DFT results

Within DFT-HSE06, an ultrathin sheet of In₄Se₃S (remark: doubtful) is found to have a VBM depth below vacuum of 6.60 eV.

Within DFT-r2SCAN, the (100) surface plane of mercury zinc selenide (Hg₃ZnSe₄) [I4̄2m] (12.0 Å thin film) is found to have a VBM depth below vacuum of 6.19 eV.

The (101̄0) surface plane of scandium silver selenide (ScAgSe₂) [P3̄m1] (13.4 Å thin film) was studied in DFT-PBEsol, where its VBM depth below vacuum equals 5.28 eV.

A sheet of Zr4S5SeTe2 [Pm] (2 layers) was studied in mBEEF (remark: doubtful), where its VBM depth below vacuum equals 5.56 eV.